Simulation summary

When a free-standing (111) film of 5 cation layers cut from cubic (fluorite, Fm-3m) CeO2 (with 7 H2O taken up on each face per 51 Å² cell) is calculated with r²SCAN on r²SCAN+rVV10 geometries (remark: not checked against measurements), the energy relative to the bulk cubic (fluorite, Fm-3m) phase and free H2O at 0 K is -222.3 meV per cation.